DFT results

reaction SiF3-OZr(OH)3 + OH⁻ (aqueous Si–O cleavage, Zr silicate cluster model), microsolvated by 3 extra waters, 1 mol/L etchant, associative route, not the most favorable path found | ωB97M-V/SMD//B3LYP-D4 (remark: this method missed its lab check; the metal has fewer neighbors than in many solids, so may react far more easily than its film; the metal may hold too few waters; forms with a further bridge, which can be much lower, were left out) | Gibbs free energy of activation ΔG‡ at 25 °C for the greatest climb from the reactants or any previously reached minimum 64.3 kJ mol⁻¹
a-Ga-Zn-O (cation ratio Ga:Zn = 2:1), O atom (bonded to 3 Ga; to 2 Ga and 1 Zn without the defect; 3.85 Å from the defect) at an O vacancy holding one H (charge -1; as H on metal; the missing O was bonded to 2 Ga and 1 Zn; nearest metals Ga at 1.4 Å, Zn at 1.8 Å, Ga at 2.2 Å, Ga at 3.1 Å and Ga at 3.2 Å) | r²SCAN (remark: not checked against measurements; a learned potential made the glass; metals trap two of the electrons; without the cell's charged background, about 0.2 eV higher per unit of positive charge; with the core hole its sign may differ) | O 1s binding energy shift without final-state effects, relative to the O average in the defect-free film 0.51 eV | change in the atom's initial-state O 1s binding energy on introducing the defect -0.37 eV